## MgCd2ZnSO3 (Pm), +0.8% uniaxial strain along [010]
r2SCAN results
cell volume per atom: 15.8 Å³/atom

## BiSrRbBr6 (P312, #149)
PET-OMAD-S (machine-learned potential) results
compression modulus: 10 GPa

## RhIr2Fe (I-4m2, #119), pressurized to 2 GPa
PBEsol+SOC results
mean density of states in a window of roughly ±0.2 eV centred on EF: 1.060 states/eV per atom
highest spin moment of any atom: 2.612 μ_B
max. abs. orbital moment on a single atom: 0.100 μ_B

## AlGaBSb3 (Imm2, #44)
MACE-MPA-0 (machine-learned potential) results
cell volume per atom: 25.6 Å³/atom